Computed values

Pd2Si (Fm-3m)
functional: r2SCAN+rVV10
density of states within about 0.2 eV of the Fermi level: 0.468 states/eV per atom
mean Fermi velocity: 6.838 10⁵ m/s

ZrTaIr$_{2}$ (No. 6)
functional: optB88-vdW
density of states within about 0.2 eV of the Fermi level: 0.624 states/eV per atom
mean Fermi velocity: 3.819 10⁵ m/s

RbNaCdF6 (P312), +1.5% shear strain between [11-20] and [0001]
functional: HSE
remark: doubtful: the cell isn't fully relaxed
density of states within about 0.2 eV of the Fermi level: 1.169 states/eV per atom
energy relative to the unstrained cell: -0.320 meV/atom
shear stress: 0.434 GPa

HfZrBi$_{2}$S$_{2}$ (No. 44)
functional: GGA-PBEsol
density of states within about 0.2 eV of the Fermi level: 0.261 states/eV per atom